- P63/mmc NiSb(10-10) on P42/nmc HfO2(001): r2SCAN+rVV10 with HSE06 band edges (remark: this method failed a lab check: a barrier's change between two metals on one substrate) electron Schottky barrier 2.46 eV, hole Schottky barrier 3.85 eV
- SiC(110) (F-43m)/ScPdSb(110) (F-43m): r2SCAN+rVV10 work of interfacial separation 2.28 J/m², minimum distance across the interface d_min 2.21 angstrom, interfacial dipole energy 1.10 eV
- ScAs on top of BP(001): r2SCAN with HSE06 band edges (remark: this method failed a lab check: a barrier's change between two contacts on one III–V crystal; this method failed a lab check: a barrier's change between two nitrides or other such compounds on Si or Ge) electron Schottky barrier 1.03 eV, hole Schottky barrier 0.913 eV
- Nb3Te4(10-10) (P6_3/m)/Al(100) (Fm-3m): r2SCAN+rVV10 work of interfacial separation 1.32 J/m², minimum distance across the interface d_min 2.68 angstrom, contact potential difference -0.512 eV
- ZnS(100) (F-43m)/Cu2ZnSnS4(001) (I-4), fit 2: r2SCAN+rVV10 work of interfacial separation 1.63 J/m², minimum distance across the interface d_min 2.24 angstrom, interfacial dipole energy -0.0114 eV
- SrZn2As2(0001) (P-3m1) deposited on MgI2(0001) (P-3m1), fit 2: r2SCAN+rVV10 with HSE06 band edges valence band offset (SrZn2As2 relative to MgI2) 2.37 eV, conduction band offset (SrZn2As2 relative to MgI2) -0.681 eV
- AlGaAs2(100) (P-4m2) [zincblende (110)]/ZrO2(110) (Fm-3m): r2SCAN+rVV10 work of interfacial separation 1.19 J/m², minimum distance across the interface d_min 1.72 angstrom, interfacial dipole energy 2.46 eV
- Sc3GaN (Pm-3m): r²SCAN E_f -1.29 eV/atom
- PbI2(0001) (P6_3mc) [4H polytype] deposited on MgF2(100) (P4_2/mnm): r2SCAN+rVV10 with HSE06 band edges valence band offset (PbI2 relative to MgF2) 5.14 eV, conduction band offset (PbI2 relative to MgF2) -2.29 eV
- HfS2(0001) (P-3m1) deposited on B6O(0001) (R-3m): r2SCAN+rVV10 with HSE06 band edges valence band offset (HfS2 relative to B6O) 1.79 eV, conduction band offset (HfS2 relative to B6O) 0.831 eV
- Hf(0001) (P6_3/mmc)/WS2(0001) (P6_3/mmc): r2SCAN+rVV10 with HSE06 band edges (remark: this method failed a lab check: a barrier's change between two metals on one substrate) electron Schottky barrier 0.662 eV, hole Schottky barrier 0.842 eV
- Ba3As2O8(0001) (R-3m)/GaN(11-20) (P6_3mc): r2SCAN+rVV10 work of interfacial separation 0.624 J/m², minimum distance across the interface d_min 2.07 angstrom, interfacial dipole energy -2.92 eV
- Al(111) (Fm-3m)/Cs2S3(010) (Cmc2_1), fit 4: r2SCAN+rVV10 with HSE06 band edges (remark: this method failed a lab check: a barrier's change between two metals on one substrate) electron Schottky barrier 1.35 eV, hole Schottky barrier 1.06 eV
- monolayer HfSe2 on RhTe2: r2SCAN+rVV10 work of adhesion W_adh for rigid separation 0.279 J/m², monolayer–substrate separation 3.40 angstrom, work function Φ of the contact 5.20 eV, shift of the vacuum level caused by the 2D overlayer -0.107 eV
- Xe(100) (Fm-3m)/CuGaO2(01-12) (R-3m): r2SCAN+rVV10 work of interfacial separation 0.232 J/m², minimum distance across the interface d_min 3.49 angstrom, interfacial dipole energy -0.332 eV
- P63/mmc MoSe2(0001) on P-3m1 MgAl2C2(0001): r2SCAN+rVV10 with HSE06 band edges valence band offset (MoSe2 relative to MgAl2C2) -0.753 eV, conduction band offset (MoSe2 relative to MgAl2C2) -1.88 eV
- Immm Sr2PdO3(001) on P-4m2 CdZnTe2(100) [zincblende (110)]: r2SCAN+rVV10 with HSE06 band edges valence band offset (Sr2PdO3 relative to CdZnTe2) -0.567 eV, conduction band offset (Sr2PdO3 relative to CdZnTe2) -0.0668 eV
- Ni(111) (Fm-3m)/In2Si2O7(010) (C2/m): r2SCAN+rVV10 with HSE06 band edges (remark: this method failed a lab check: a barrier's change between two metals on one substrate) electron Schottky barrier 1.42 eV, hole Schottky barrier 3.36 eV
- Pnnm RuP2(001) on P63/mmc MoTe2(0001): r2SCAN+rVV10 with HSE06 band edges valence band offset (RuP2 relative to MoTe2) 0.0401 eV, conduction band offset (RuP2 relative to MoTe2) -0.122 eV
- YB2(10-10) (P6/mmm)/Cu(111) (Fm-3m): r2SCAN+rVV10 work of interfacial separation 3.81 J/m², minimum distance across the interface d_min 1.94 angstrom, contact potential difference 0.0472 eV
- InAs(110) (F-43m) deposited on CaTiO3(100) (Pnma): r2SCAN+rVV10 with HSE06 band edges valence band offset (InAs relative to CaTiO3) 2.69 eV, conduction band offset (InAs relative to CaTiO3) -0.950 eV
- AlFe/amorphous ZrO2 stack: r2SCAN with HSE06 band edges (remark: a learned potential made the glass; doubtful) hole Schottky barrier 4.19 eV
- WTeS on MoTe2: r2SCAN+rVV10 with HSE06 band edges conduction band offset (WTeS relative to MoTe2) -0.586 eV
- PdCu3(110) (Pm-3m)/Bi12SiO20(110) (I23): r2SCAN+rVV10 with HSE06 band edges (remark: this method failed a lab check: a barrier's change between two metals on one substrate) electron Schottky barrier 1.08 eV, hole Schottky barrier 2.29 eV
- Ta(110) in contact with ZrO2(001) (baddeleyite type): r2SCAN+rVV10 equilibrium interfacial distance d0 1.38 angstrom
- SiGe(110) (F-43m)/GaAs(100) (F-43m), fit 2: r2SCAN+rVV10 minimum distance across the interface d_min 2.32 angstrom
- Im-3m Ta(110) on P21/c ZnAs2(100): r2SCAN+rVV10 with HSE06 band edges (remark: this method failed a lab check: a barrier's change between two metals on one substrate) electron Schottky barrier 0.427 eV, hole Schottky barrier 0.453 eV
- Ta(100) (Im-3m)/CaPtF6(11-20) (R-3): r2SCAN+rVV10 with HSE06 band edges (remark: this method failed a lab check: a barrier's change between two metals on one substrate) electron Schottky barrier 0.978 eV, hole Schottky barrier 3.67 eV
- ZrO2(100) (P4_2/nmc) deposited on CaGeN2(100) (I-42d): r2SCAN+rVV10 with HSE06 band edges valence band offset (ZrO2 relative to CaGeN2) -1.89 eV, conduction band offset (ZrO2 relative to CaGeN2) -0.208 eV
- LaSn3(111) (Pm-3m)/PtSe2(0001) (P-3m1): r2SCAN+rVV10 work of interfacial separation 0.779 J/m², minimum distance across the interface d_min 3.07 angstrom, contact potential difference -1.16 eV
- RbPrSe2(0001) (R-3m) deposited on PbI2(0001) (P6_3mc) [4H polytype]: r2SCAN+rVV10 with HSE06 band edges (remark: 4f levels left out) valence band offset (RbPrSe2 relative to PbI2) 2.65 eV, conduction band offset (RbPrSe2 relative to PbI2) 2.96 eV
- PuGaSb2 (C222_1): r²SCAN shear modulus μ 37 GPa, elastic modulus 94 GPa